| Compound | Symmetry | Functional | Result |
|---|---|---|---|
| FeGa2(PO4)3 | C2, #5 | r²SCAN+U shifted to the HSE06 gap | refractive index at 589 nm (along b) 1.63; refractive index at 589 nm (at 37° from a) 1.66; refractive index at 589 nm (at 37° from c) 1.67 |
| Tl2BiSbTe4 | P2/m | r²SCAN+rVV10 | electrons per atom (filled shells, Tl 6s) 1.9; band centre from the valence band top (filled shells, Tl 6s) -5.26 eV; electrons per atom (filled shells, Tl 6p) 1.2; electrons per atom (filled shells, Bi 6s) 2.0; band centre from the valence band top (filled shells, Bi 6s) -11.06 eV; electrons per atom (filled shells, Bi 6p) 2.6 |
| Sr3Ce2ZrN6 | C2/m, #12 | r²SCAN | field gradient Vzz (Ce) 18.6 ×10²¹ V/m²; field gradient's asymmetry (Ce) 0.01; field gradient Vzz (Zr) 3.36 ×10²¹ V/m²; field gradient's asymmetry (Zr) 0.05; quadrupole coupling size (Zr) 14.3 MHz; highest NQR line (Zr) 4.29 MHz |
| C17H18N2S2 | P-1, #2 | r²SCAN+rVV10 shifted to the HSE06 gap | refractive index at 589 nm (at 32° from a) 1.69; refractive index at 589 nm (at 38° from b) 1.91; refractive index at 589 nm (at 28° from c) 2.04 |
| LiHgUCl6 | P312, #149 | r²SCAN+rVV10 | electron density of states mass 21 m_e; effective density of conduction states at 300 K 2.5e+21 per cm³; distance to the next conduction band of its spin 0.00 eV; hole mass 10 m_e; hole density of states mass 8.3 m_e; effective density of valence states at 300 K 6e+20 per cm³ |
| BaNi(PO4)2 | P-3, #147 | r²SCAN+U | nearest neighbours (P–O) 1.52 Å; nearest neighbours (Ni–O) 1.86 Å; nearest neighbours (Ba–O) 2.83 Å |
| Rb2N2Se | C2/c, #15 | r²SCAN+rVV10 | nearest neighbours (N–N) 1.10 Å; nearest neighbours (Rb–N) 3.03 Å; nearest neighbours (Rb–Se) 3.49 Å |
| Ni2Rh2GeSi | P4mm, #99 | r²SCAN | mean Bader charge (Ni) -0.14 e; mean Bader charge (Rh) -0.39 e; mean Bader charge (Ge) 0.28 e; mean Bader charge (Si) 0.77 e |